Computed values

Mg2Al2Se5 (P-3m1) | r²SCAN with independent particles and rev-vdW-DF2's gap, where absorption reaches 1 per μm | photon energy at which absorption reaches 1 per μm: 2.09 eV
YSeF (P63/mmc, no. 194) | r²SCAN with independent particles and HSE06's gap, where absorption reaches 1 per μm (remark: by direct transitions alone, 0.88 eV above the indirect gap) | photon energy at which absorption reaches 1 per μm: 3.59 eV